Simulation summary

[hybrid DFT (HSE06)] In3GaTeSe3 [R3m]: calculated least direct gap = 1.22 eV
[hybrid DFT (HSE06)] Tl2Ta3NbO11 [C2221]: calculated least direct gap = 2.70 eV